Calculated properties

r2SCAN meta-GGA gives ScZnAlGe2 (P3m1) a bulk modulus of 83 GPa.
r2SCAN meta-GGA gives Tl2Zr(AsO4)2 (P-3) a bulk modulus of 41 GPa.
r2SCAN meta-GGA gives Ga<sub>2</sub>PtRhLa (P4/nmm) a bulk modulus of 129 GPa.
r2SCAN meta-GGA predicts that InPdPt<sub>2</sub> (I-4m2) has a bulk modulus of 195 GPa.
r2SCAN meta-GGA gives SnCoHo (Pnma) a bulk modulus of 80 GPa.
r2SCAN meta-GGA gives Sc4TiIn3 (I4/mmm) a bulk modulus of 75 GPa.
r2SCAN meta-GGA gives Cu<sub>3</sub>Ni<sub>2</sub>La (P6/mmm) a bulk modulus of 126 GPa.
r2SCAN meta-GGA gives InPt<sub>5</sub>Sb (P4/mmm) a bulk modulus of 195 GPa.